Simulation summary

Sn3SiGe (R3m) was studied in GFN1-xTB (tight binding), where its volume equals 29.1 Å3/atom. La2AlSbTe6 (Cm) was studied in LDA, where its volume equals 34.2 Å3/atom. WSbO4 (Pnc2, orthorhombic) was studied in GGA-PBEsol (remark: doubtful: two programs disagree under PBEsol), where its volume equals 14.3 Å3/atom. Within r2SCAN+SOC, CuHfGe (P4/nmm, tetragonal) is found to have a volume of 15.8 Å3/atom.